DFT results

According to PBEsol, Fe3 V1 (Pm-3m) (remark: doubtful) has an atomic volume of 10.7 Å³ per atom.

At the LDA level, Ga4SiGeTe2 (I-4) shows an atomic volume of 25.3 Å³ per atom.